Computed values

pristine Cu(111) surface, reaction CoCp(CO)2 → Co(C5H5)(CO)* + CO* (dissociative adsorption), 0.88 nm² slab cell / r²SCAN+rVV10 (remark: a structure isn't fully relaxed) / Bader charge of the reacting Cu atom at the transition state 0.15 e / Bader charge of the reacting Co atom at the transition state 0.56 e / Bader charge of the reacting C atom at the transition state 0.78 e